Within r2SCAN, triclinic LiBaF4 (P-1, #2) is found to have a theoretical least direct gap of 1.69 eV.

tetragonal Cr2As (P4/nmm, #129) was studied in r2SCAN, where its states at the Fermi level equals 0.49 per eV per atom.

LaCuCl4 (I41/amd) was studied in r2SCAN+SOC, where its valence spin splitting equals 0.00 meV, its valence spin splitting coefficient α equals 0.00 eV Å, its conduction spin splitting equals 0.00 meV and its conduction spin splitting coefficient α equals 0.00 eV Å.

triclinic C13H13NO6 (P-1, #2) was studied in r2SCAN+rVV10 shifted to the HSE06 gap, where its refractive index at 589 nm (at 40° from b) equals 1.56, its refractive index at 589 nm (at 39° from a) equals 1.86 and its refractive index at 589 nm (at 50° from b) equals 2.28.